First-principles data

With BEEF-vdW, we obtain for In3GaP4 (Pm-3m) (remark: doubtful: the cell and its end members may not have kept one structure) a mixing energy relative to InP and GaP in the Fm-3m structure of 31.41 meV/atom.